α-cristobalite SiO2(101) with 4.9 single silanols per nm², C atom (in C3H8ClOSi; bonded to 2 H and 2 C) of the adsorbed product of the step O-Si(nPr)Cl2* + H2O → O-Si(nPr)Cl(OH)* + HCl (earlier: Si(nPr)Cl3 binds at O-H and loses Cl as HCl), coverage 0.61 per nm² by HSE06 ΔSCF on r²SCAN+rVV10 geometries (remark: its lab check passed, but had no case like this; the product may have lower forms) → C 1s BE (vs. E_vac of the adsorbate-free surface, one-point calibration to experiment) 290.32 eV
bare Si(100), with buckled dimers (p(2×2)), C atom (in C4H10AlO; bonded to 3 H and C; one of 2 alike) of reacted AlMe2(OiPr) (split into C4H10AlO (on Si) and CH3 (on Si)), coverage 0.85 per nm² by PBEsol ΔSCF on r²SCAN+rVV10 geometries (remark: its lab check passed, but had no case like this; other products may be lower) → C 1s BE (vs. E_vac of the adsorbate-free surface, one-point calibration to experiment) 290.32 eV
bare (0001)-oriented ruthenium surface, C atom (bonded to 2 H and 2 C; 3.7 Å above the adsorbate-free surface's top heavy atom; one of 3 alike) of intact adsorbed HexSH, adsorption density 0.99 nm⁻² by r²SCAN ΔSCF on r²SCAN+rVV10 geometries (remark: its lab check passed, but had no case like this; at best metastable, as a reacted form is lower) → C 1s binding energy (referenced to the Fermi level, calibrated to one measured line) 284.46 eV
bare Mo(110), C atom (in C6H18HfN3; bonded to 3 H and N; C-N 1.45 Å) of the adsorbed product of the step Hf(NMe2)4 → Hf(NMe2)3* + NMe2*, coverage 0.89 per nm² by r²SCAN ΔSCF on r²SCAN+rVV10 geometries (remark: its lab check passed, but had no case like this; the product may have lower forms; the hole is probably overscreened in this small cell; a charge-transfer final state, so the main line may lie higher) → C 1s binding energy (referenced to the Fermi level, calibrated to one measured line) 285.89 eV